With DFT (PBEsol), we obtain for LaMnNP [P4/nmm] (spins alternating (001) planes) a magnetization M of 0.0 Bohr magnetons per atom. With DFT (PBEsol), we obtain for Co4PtFe4 [I4/mmm] a magnetization M of 1.9 Bohr magnetons per atom. Calculations on TiFe2Al [P4/mmm] (-0.75% (100) biaxial strain) with r2SCAN meta-GGA yield a magnetization M of 0.2 Bohr magnetons per atom. Experiment gives unstrained TiFe2Al (phase not stated) a saturation moment per atom of 0.0275 μB (4.2 K). With r2SCAN meta-GGA, we obtain for Heusler MnCo2Sb [Fm-3m] a magnetization M of 1.5 Bohr magnetons per atom. With TM, we obtain for ZnMn2CrO6 [R3] a magnetization M of 0.4 Bohr magnetons per atom. Calculations on MnPtSe3S [Pm] (spins parallel) with optB86b-vdW yield a magnetization M of 0.5 Bohr magnetons per atom. With DFT-LDA, we obtain for MnPSiO [Pmc21] a magnetization M of 0.9 Bohr magnetons per atom. Calculations on Sc3CoIn2 [P4/mmm] (P = 15 GPa) with DFT (PBEsol) yield a magnetization M of 0.0 Bohr magnetons per atom.